Crystal  Space group  Theory  Result
CaAg4Sb2  R-3m, rhombohedral  OFR2  mean atomic volume 21.6 A^3/atom
NbW3  P4/mmm, tetragonal  RPA@r2SCAN  ΔHf -0.04 eV/atom
BeCdO2  Pmc2_1, orthorhombic  r²SCAN  E − E(Pmn21) -20.29 meV per atom
ordered GeS0.6Te0.4  C2/m, monoclinic  optB88-vdW  mean atomic volume 24.0 A^3/atom